Computed values

1. tetragonal Pd5Cu2Te (I4/mmm, No. 139): r2SCAN meta-GGA colour CIELAB (L*) 81, colour CIELAB (a*) 1, colour CIELAB (b*) 4, colour CIELAB (C*) 4
2. tetragonal Sr2Ag4ZnIn3 (P-4m2, No. 115): r2SCAN meta-GGA colour CIELAB (L*) 90, colour CIELAB (a*) -3, colour CIELAB (b*) 7, colour CIELAB (C*) 7
3. BaAg6Sb2 (P4/mmm): r2SCAN meta-GGA colour CIELAB (L*) 74, colour CIELAB (a*) -3, colour CIELAB (b*) -2, colour CIELAB (C*) 3
4. Y8SiTe3Se3 (R-3m): r2SCAN+rVV10 colour CIELAB (L*) 64, colour CIELAB (a*) 5, colour CIELAB (b*) 10, colour CIELAB (C*) 11
5. tetragonal LaPtCuIn2 (P4/nmm, No. 129): r2SCAN meta-GGA colour CIELAB (L*) 79, colour CIELAB (a*) -4, colour CIELAB (b*) 17, colour CIELAB (C*) 18
6. orthorhombic Mn5Ru3 (Pmmm, No. 47): r2SCAN meta-GGA colour CIELAB (L*) 77, colour CIELAB (a*) 2, colour CIELAB (b*) -2, colour CIELAB (C*) 3
7. orthorhombic Pd6Cu5Ga (Cmmm, No. 65): r2SCAN meta-GGA colour CIELAB (L*) 82, colour CIELAB (a*) 1, colour CIELAB (b*) 6, colour CIELAB (C*) 6
8. tetragonal Mg4PdCu3 (P4/mmm, No. 123): r2SCAN meta-GGA colour CIELAB (L*) 88, colour CIELAB (a*) -1, colour CIELAB (b*) 1, colour CIELAB (C*) 1
9. hexagonal CaAg6Ga4 (P-6m2, No. 187): r2SCAN meta-GGA colour CIELAB (L*) 88, colour CIELAB (a*) -2, colour CIELAB (b*) 9, colour CIELAB (C*) 9
10. tetragonal Sr2Ni3AgAs4 (P-4m2, No. 115): r2SCAN meta-GGA colour CIELAB (L*) 68, colour CIELAB (a*) 17, colour CIELAB (b*) 16, colour CIELAB (C*) 23
11. rhombohedral Ba2RhPt (R3m, No. 160): r2SCAN+rVV10 colour CIELAB (L*) 71, colour CIELAB (a*) 0.00, colour CIELAB (b*) 0.00, colour CIELAB (C*) 0.00
12. Sc6Ni2In (Immm): r2SCAN meta-GGA colour CIELAB (L*) 77, colour CIELAB (a*) 2, colour CIELAB (b*) 3, colour CIELAB (C*) 4